First-principles data

- SrI2 [No. 61], substitutional Te impurity at the I site (3-fold site), substitution level 1/16: LDA (remark: doubtful: differences from other cells or methods may come from unequal k-meshes, smearings or other settings) largest atomic spin magnetic moment 0.337 μB
- Pd3Ag4 [No. 71]: EAM (force field) frequency of the lowest Γ-point optical mode (negative values denote imaginary frequencies) 46.05 cm^-1
- C3NH5Br [No. 2]: rVV10 (remark: doubtful) CBM effective mass 2.40 m₀
- Sr2InAs2 (100) [No. 36], thickness t = 6.5 Å: GGA-PBEsol average nearest-neighbor distance 2.822 Å, film thickness t from the outermost nuclear positions 4.747 Å, shortest interatomic contact 2.565 Å
- Mg2Cd2S3Se [Cmmm]: r²SCAN unit-cell edge length a 7.647 Å, lattice parameter b 10.84 Å, lattice parameter c 3.822 Å
- Pt5Cu [P4/mmm]: HSE theoretical energy gap 0.00 eV
- Y3SnTe2 [No. 71]: r²SCAN formation energy per atom -1.43 eV atom⁻¹
- Sr4HfO6 [No. 167], neutral interstitial H atom, supercell of 44 atoms: r²SCAN largest atomic spin magnetic moment 0.041 μB
- Al4N2PSb [No. 38]: HSE average DOS within approximately ±0.4 eV of the Fermi level 0.112 states/eV per atom
- Sr3AlO [No. 221]: HSE12 theoretical energy gap 0.00 eV
- Mg2Cu (010) [No. 70], thickness t = 8.9 Å: BEEF-vdW (remark: doubtful: it includes the strain energy of another functional's geometry) surface energy per unit area 1.01 J/m^2
- Sc2ZnAl3 [Pmm2]: r²SCAN unit-cell edge length a 3.195 Å, lattice parameter b 4.418 Å, lattice parameter c 7.626 Å
- CdZn6Se3Te4 [No. 8]: B1WC theoretical max. energy gap near E_F 0.979 eV, theoretical gap between the highest occupied and lowest unoccupied levels 0.979 eV
- LaBi3Fe4O12 [No. 6], neutral Fe-on-Bi antisite (site 2 of 3), supercell of 40 atoms: PBEsol+DMFT largest lasting magnetic moment of any d shell in the paramagnetic regime 4.778 μB, max. instantaneous d moment 4.799 μB
- LaPdGeP (100) [No. 129], thickness t = 12.5 Å: rev-vdW-DF2 average DOS within approximately ±0.2 eV of the Fermi level 0.523 states/eV per atom
- Hf6RuIn2 [P-62m], Zn substituting for In, 1 in 6: HSE substitution energy E_sub 0.54 eV
- Al4PAsSb2 [No. 25], substitutional Se impurity at the As site, substitution level 1/4: HSE theoretical max. energy gap near E_F 1.143 eV, theoretical gap between the highest occupied and lowest unoccupied levels 0.000 eV
- Hf3ZrSn2S4Se8 [No. 8]: rev-vdW-DF2 formation energy per atom -1.10 eV atom⁻¹
- Sc2Te3 (010) [No. 15], thickness t = 12.2 Å: GGA-PBEsol electron affinity (EA) 4.40 eV
- CdHg3STe3 [R3m], In substituting for Cd, 1 in 4: r²SCAN substitution energy E_sub 0.49 eV
- Li7TaO6 [No. 146], substitutional S impurity at the O site (6-fold site), substitution level 1/24: r²SCAN+D3(BJ) substitution energy E_sub 3.30 eV
- MgYIr4 [F-43m], neutral Ir-on-Mg antisite, 24-atom cell: r²SCAN average DOS within approximately ±0.4 eV of the Fermi level 0.835 states/eV per atom
- NbAgIn2 [No. 123], neutral Nb self-interstitial, supercell size: 32 atoms, reference: pure elements: rev-vdW-DF2 (remark: doubtful: it includes the strain energy of another functional's geometry) formation energy 4.56 eV
- Sc3InS6 [No. 146]: MACE-MPA-0 (machine-learned potential) formation energy per atom -1.53 eV atom⁻¹
- Pb3Se2Te (110) [No. 10], thickness t = 3.8 Å: HSEsol theoretical energy gap 0.78 eV
- Ta5WMo6 [Immm], neutral Mo vacancy (next to 7 Ta and 1 W), 24-atom cell: r²SCAN average DOS within approximately ±0.4 eV of the Fermi level 0.721 states/eV per atom
- PdAu2Al6 [No. 71]: SG4 average DOS within approximately ±0.2 eV of the Fermi level 0.322 states/eV per atom
- Y4BSeS2 [No. 65]: GGA-PBEsol longitudinal sound velocity v_l (polycrystalline) 5.816 km s⁻¹, v_t (polycrystal) 3.460 km s⁻¹, elastic Debye temperature θ_D 415.1 K
- BaSr2Au6, (10-10) slab, t_film ≈ 7 Å, surface ∥ parent {11-20}_hex, Ag replacing the outermost Au: LDA average DOS within approximately ±0.2 eV of the Fermi level 0.336 states/eV per atom
- Ti5Mo2C7 [R-3m], Si substituting for C (site 4 of 4), 14.3% Si: r²SCAN average DOS within approximately ±0.4 eV of the Fermi level 0.400 states/eV per atom
- Pb2Sn4ZnHgSe8 [No. 12]: GGA-PBEsol cell volume per atom 25.4 Å3/atom
- BaPd2Bi3 [No. 166], neutral interstitial C atom, supercell of 24 atoms: r²SCAN average DOS within approximately ±0.4 eV of the Fermi level 0.438 states/eV per atom